## AlGa7As4Sb4 in P3m1
DFT-r2SCAN results
enthalpy of mixing ΔH_mix from the P3m1 end members Ga2AsSb and Al2AsSb: 7.609 meV atom⁻¹

## GaAlAsSb in No. 6
DFT-r2SCAN results
enthalpy of mixing ΔH_mix from the P3m1 end members Ga2AsSb and Al2AsSb: 4.249 meV atom⁻¹